Crystal	Space group	System	Method	Remark	Result
orthorhombic ordered Ta$_{0.75}$Nb$_{0.25}$S$_{2}$	Imm2, #44	-	r²SCAN+D3(BJ)	-	DOS within ~0.4 eV of E$_{F}$ 0.607 states/eV per atom; mixing energy relative to TaS$_{2}$ and NbS$_{2}$ in the P63/mmc structure -1.969 meV/atom
CoAuSn$_{4}$	-	(10$\bar{1}$0)-oriented slab, approx. thickness: 8 Å, orientation: {211} (parent cubic basis), substitution: Bi for outermost Sn	DFT-r2SCAN	doubtful: a label or description may not fit the structure that was computed	DOS within ~0.2 eV of E$_{F}$ 0.479 states/eV per atom
(100)-oriented monoclinic PdAgO$_{2}$ surface	C2/m, #12	5.7 Å thick	DFT-PBEsol	-	surface energy γ 1.05 J m-2
trigonal Sc$_{3}$NiGa$_{3}$Ge$_{2}$	P31m, #157	Ge-site Si (SiGe), site fraction 1/6	DFT-r2SCAN	-	lattice constant a 6.633 Å; c-axis lattice parameter 3.939 Å; mean distance between the dopant and its 9 nearest neighbours 2.721 Å; volumetric strain based on volume per atom -0.589 %
cubic TiMn$_{2}$Sb	Fm$\bar{3}$m, #225	neutral Sb monovacancy (VSb), relative to the pure elements, supercell of 32 atoms	BEEF-vdW	doubtful: it includes the strain energy of another functional's geometry	E$_{form}$ 2.15 eV
PtAg2	-	(10-11) film, about 11 Å thick ({511} on the underlying cubic axes), with Au for the outermost Ag	DFT-PBEsol	-	DOS within ~0.2 eV of E$_{F}$ 0.400 states/eV per atom
hexagonal Hf$_{4}$SnC$_{2}$Se	P$\bar{6}$m2, #187	Se-site S (SSe), site fraction 1/4	DFT-PBEsol	-	DOS within ~0.4 eV of E$_{F}$ 0.287 states/eV per atom
rhombohedral Cd$_{5}$HgSSe$_{5}$	R3, #146	Se-site Sb (SbSe) (site 2 of 3), site fraction 1/20	SCAN+rVV10	-	total magnetic moment per cell 1 μB; maximum site-projected spin moment 0.217 μB